## rutile SnO2, molybdenum-on-tin substitution, charge 0, spin 1, about C2h symmetry, nucleus: Sn with 6 O at 2.05 to 2.07 Å, 3.72 Å from the atom with the most spin, mean of 2 alike
hybrid DFT (HSE06) results
remark: the isotropic part lacks core polarization
isotropic ¹¹⁹Sn hyperfine coupling a: -71.5 MHz
axial ¹¹⁹Sn hyperfine coupling b (A∥ = a + 2b): -1.79 MHz